Pt3Ag5 (Cmmm) | EAM (force field) | volume per atom: 15.6 A^3/atom
Nb2Sc2O7 (Fd-3m) | DFT-r2SCAN | volume per atom: 11.2 A^3/atom
Ag3Pt5 (Amm2), biaxially strained by -1% in the (001) plane | DFT-PBEsol | volume per atom: 15.4 A^3/atom
NiCu3Ru2W2 (Pmmm) | DFT-PBEsol | volume per atom: 12.8 A^3/atom
CoSrNaH6 (F-43m) | DFT-HSE06 | volume per atom: 10.5 A^3/atom
Ga2Zn2YBa (P-3m1) | DFT-PBEsol | volume per atom: 23.1 A^3/atom
SnMgSe2 (P4/nmm) | DFT-r2SCAN | volume per atom: 24.4 A^3/atom
Zn2HgBe2Se5 (R3m), -0.75% [11-20] uniaxial strain | DFT-r2SCAN | volume per atom: 21.7 A^3/atom